Computed values

Formula, Symmetry, Functional, Magnetic moment [μB/atom]
tetragonal Fe₂MgSe₄, I4̄, r²SCAN+rVV10, 0.00
hexagonal GaGdLi, P6̄2m, DFT (r2SCAN), 0.00
Ni2F5, P-1, r²SCAN+U, 0.43
hexagonal Ge₂Re₃SiTi₃, P6̄2m, DFT (r2SCAN), 0.00